| formula | space group | system | method | distance between the Ga-N neighbours that the load stretches most (at 12.5% tensile strain) [Å] | distance between the Ga-N neighbours that the load stretches most (at 13.4% tensile strain) [Å] | distance between the Ga-N neighbours that the load stretches most (at 15% tensile strain) [Å] | distance between the Ga-N neighbours that the load stretches most (at 17.5% tensile strain) [Å] |
|---|---|---|---|---|---|---|---|
| GaN | P63mc | wurtzite structure, in tension along [0001], other stresses relaxed | r2SCAN | 2.187 | 2.218 | 2.292 | 2.449 |